DFT results

InAlTe3 [Cc] by r2SCAN meta-GGA -> ρ_calc 4.97 g/cm3, E_hull (compound itself excluded from the hull) 1 meV per atom, cohesive energy E_c 3.07 eV/atom
PdPtCd2 [P4/mmm] by r2SCAN meta-GGA -> calculated energy band gap 0.00 eV